Simulation summary

hydroxylated α-cristobalite SiO₂(101) (single silanols, 4.9 OH/nm²), C atom (in C13H17HfO4; bonded to O and 3 C) of the adsorbed product of the step O-Hf(MeCp)2(OMe)* + O3 → O-Hf(MeCp)(OMe)(MeCpO3)* (earlier: Hf(MeCp)2Me(OMe) binds at O-H and loses Me as CH4), coverage 0.61 per nm² by r2SCAN+rVV10 (remark: the product may have lower forms) -> bond length C-O 1.47 Å, shortest bond length C-C 1.49 Å, longest bond length C-C 1.58 Å, height above the adsorbate-free surface's top heavy atom 2.3 Å